First-principles data

formula, symmetry, system, functional, result
Al5AgIrY, "C2/m, #12", -, HSE, D(E) averaged from about 0.4 eV below to about 0.4 eV above EF 0.278 states/eV per atom
Heusler AlRu2Ti, "Fm-3m, #225", -, r²SCAN, volume per atom 13.9 Å³/atom
RhNiAgCl6, "P-31m, #162", -, r²SCAN+rVV10, electron effective mass 3.80 mₑ
LiAg3, Pm-3m, on the lattice of PtAg3, GGA-PBEsol, stiffness matrix element C44 43.74 GPa; Poisson's ratio (Voigt–Reuss–Hill average) 0.339; longitudinal wave speed cL in a polycrystal 3.755 km s⁻¹; polycrystalline transverse sound velocity 1.852 km s⁻¹; Debye temperature ΘD from the average sound velocity 245.2 K
MnCuRbTe2, "I-4m2, #119", -, HSE, highest spin moment of any atom 4.433 Bohr magnetons
Sn3Br4I2, "P-3m1, #164", -1% biaxial strain in the (0001) plane, HSE, calculated direct band gap 2.623 eV
XeN2O4F2, P-1, -, HSE06+D3(BJ), formation energy -0.27 eV atom⁻¹
GaCuU, "P63/mmc, #194", -, GGA-PBEsol, wavenumber of the lowest-lying optical phonon at the Brillouin zone centre (negative if imaginary) 56.19 1/cm